Simulation summary

According to MACE-MPA-0 (machine-learned potential), rhombohedral ordered Mg0.2Zn0.8S (R3m, No. 160) has a volume of 20.8 Å³ per atom. According to PBE, hexagonal KSrCO3F (P-6m2, No. 187) (under biaxial strain of -1% in the (0001) plane) has a strain normal to the (0001) plane of 0.394 %. At the optB88-vdW level, YTaCu2Si4 (P4mm) shows a volume of 16.2 Å³ per atom. At the PBE level, inverse perovskite Ca3SnO (under biaxial strain of +1.5% in the (001) plane) (remark: without LO-TO splitting) shows a top optical phonon of 292 cm⁻¹.